Computed values

Calculations on CuPt$_7$ in Fm$\bar{3}$m (external pressure of 2.5 GPa) with r²SCAN yield a calculated band gap of 0.00 eV.
Calculations on GaIn$_2$La$_3$ in P$\bar{3}$m1 with MACE-MPA-0 (machine-learned potential) yield a lowest optical phonon at the zone centre (negative if imaginary) of 52.54 cm⁻¹.